Computed values

Within r2SCAN+U, MnSn₂SbO₈ [No. 65] is found to have a highest spin moment in any atom-centred sphere of 3.37 μB.
Within r2SCAN meta-GGA, intermetallic Sr₃Ni₃Ga₈ [No. 71] is found to have a Ni 3d orbital occupancy per atom of 9.0, a Ni 3d-band center vs. E_F (occupied states) of -1.66 eV, a Ga 4s orbital occupancy per atom of 1.2, a Ga 4s-band center vs. E_F (occupied states) of -6.39 eV, a Ga 4p orbital occupancy per atom of 2.4 and a Ga 4p-band center vs. E_F (occupied states) of -2.94 eV.